First-principles data

compound & case & method & remark & surface stress along the 5.13 Å cell edge (tensile positive) [N/m] & surface stress in the in-plane direction orthogonal to the 5.13 Å edge of the surface cell (positive values tensile) [N/m] & magnitude of the shear component of the surface stress along the 5.13 Å axis [N/m] \\
\hline
a free-standing (100) film of 5 cation layers cut from polar orthorhombic (Pmn21) HfO2 & indexed on a 3.4 × 5.1 × 3.8 Å cell, bare & r2SCAN+rVV10 & not checked against measurements & 0.31 & 3.57 & 1.66 \\
slab model of the monoclinic ZrO₂ (011) surface (P21/c, free-standing, 8 cation layers) & with 2 H2O taken up on each face per 38 Å² cell & r2SCAN+rVV10 & not checked against measurements & -1.29 & -0.02 & 0.66 \\